DFT results

With r²SCAN+rVV10, we obtain for C2H6 on the hydroxylated (-111) facet of monoclinic-phase ZrO2 bearing 4.5 bridging OH nm⁻² (molecularly adsorbed at 0.75 per nm²) a closest bonding distance of adsorbate H to surface Zr of 2.69 Å, a largest change in C-H bond length on adsorption of 0.006 Å and a largest change in carbon-carbon bond length on adsorption of 0.000 Å.